First-principles data

Formula  Symmetry  Theory  Net moment [μB/atom]
Li$_4$Ni$_3$Mn$_3$W$_2$O$_{16}$  No. 8  r2SCAN+U  0.0